Simulation summary

## IrAl in Pm-3m, I_{i} defect, under 1 bar of I2, if no compound forms
PBEsol on rescaled r2SCAN geometries results
remark: not checked against measurements; the real crystal is probably full of vacancies, unlike this ideal one; the small cell strains the interstitial, raising its energy
base-10 logarithm of the solid solubility of iodine at 100 °C in atoms per matrix atom: -181.7
base-10 logarithm of the solid solubility of iodine at 400 °C in atoms per matrix atom: -102.8
base-10 logarithm of the solid solubility of iodine at 800 °C in atoms per matrix atom: -66.1

## TaN in P-6m2, I interstitial (I$_{\mathrm{i}}$), host N forced off its site and replaced there by I, exposed to 1 bar I2 gas, compound formation suppressed
r2SCAN+rVV10 on rescaled r2SCAN geometries results
remark: not checked against measurements; the small cell strains the interstitial, raising its energy
base-10 logarithm of the solid solubility of iodine at 100 °C in atoms per matrix atom: -221.5
base-10 logarithm of the solid solubility of iodine at 400 °C in atoms per matrix atom: -125.1
base-10 logarithm of the solid solubility of iodine at 800 °C in atoms per matrix atom: -80.4

## Pd in Fm-3m, I_{i} defect, under 1 bar of I2, if no compound forms
r2SCAN+rVV10 on rescaled r2SCAN geometries results
remark: not checked against measurements; run without spin, though r2SCAN would give the crystal moments; the small cell strains the interstitial, raising its energy
base-10 logarithm of the solid solubility of iodine at 100 °C in atoms per matrix atom: -60.5
base-10 logarithm of the solid solubility of iodine at 400 °C in atoms per matrix atom: -35.4
base-10 logarithm of the solid solubility of iodine at 800 °C in atoms per matrix atom: -23.7

## Al$_3$Ti in I4/mmm, I interstitial (I$_{\mathrm{i}}$), I kicks out one Al and occupies its site, HI and H$_2$ partial pressures of 1 bar each, neglecting compound formation
r2SCAN results
remark: not checked against measurements; the lowest interstitial has a host atom off its site, which may take a high barrier to reach; a lower, broken-up form of the interstitial isn't counted
base-10 logarithm of the solid solubility of iodine at 100 °C in atoms per matrix atom: -76.4
base-10 logarithm of the solid solubility of iodine at 400 °C in atoms per matrix atom: -44.7
base-10 logarithm of the solid solubility of iodine at 800 °C in atoms per matrix atom: -29.9